Q: What does DFT (PBE) give for trigonal ZnGeN2 (P3m1)?
A: The lowest zone-center optical phonon frequency (negative if imaginary) is 118.9 cm^-1.

Q: What does r²SCAN+rVV10 give for W2Se3S (Cm) (+1.6% biaxial strain in the (001) plane)?
A: The energy relative to the unstrained structure is 7.786 meV/atom and the average in-plane stress (σ_xx + σ_yy)/2 (tensile > 0) is 3.834 GPa.

Q: What does DFT (PBEsol) give for L12 Pd3Au (Pm-3m) (-2% isotropic strain within the (110) plane)?
A: The lowest zone-center optical phonon frequency (negative if imaginary) is 129.5 cm^-1.

Q: What does MACE-MPA-0 (machine-learned potential) give for GaSc3AlN5 (R3m)?
A: The B_0 is 212 GPa.

Q: What does DFT (PBE) give for monoclinic SiGe (Cm) (-1.6% isotropic strain within the (010) plane)?
A: The lowest zone-center optical phonon frequency (negative if imaginary) is 86.82 cm^-1.

Q: What does DFT (PBE) give for hexagonal In3I2Br (P-6m2)?
A: The lowest zone-center optical phonon frequency (negative if imaginary) is 23.63 cm^-1.

Task: estimate the MACE-MPA-0 (machine-learned potential) result for monoclinic LuAlNb2O8 (Cm).
Answer: Voigt–Reuss–Hill shear modulus 52.19 GPa, modulus of elasticity (Hill average) 139.9 GPa, VRH Poisson's ratio 0.341, v_L (polycrystal) 6.467 km s⁻¹, transverse sound velocity v_t of the polycrystalline aggregate 3.179 km s⁻¹ and elastic-constant Debye temperature T_D 442.9 K

Task: estimate the PBE+D3(BJ) result for CdMgSSe (P3m1).
Answer: E_f -0.98 eV per atom

Q: What does hybrid DFT (HSE06) give for tetragonal TiVO4 (I-4m2) (initialized as orthorhombic Pmn2_1)?
A: The calculated E_gap is 0.00 eV.

Q: What does rigid-ion Morse (force field) give for orthorhombic BaCaTi2O6 (Imm2) (-1% isotropic strain within the (001) plane) (remark: doubtful)?
A: The V/N is 12.0 A^3/atom.

Q: What does PET-MAD-S 1.6 (machine-learned potential) give for trigonal AlBP2 (P3m1)?
A: The V/N is 15.9 A^3/atom.

Q: What does GFN1-xTB (tight binding) give for monoclinic MoW3S2Se6 (Pm)?
A: The V/N is 18.5 A^3/atom.